Computed values

WC gives ordered Zn0.25Cd0.75S (space group P-43m) a computed smallest direct gap of 1.348 eV.
HSEsol gives AuInBr4 (space group C2/m) a computed smallest direct gap of 1.560 eV.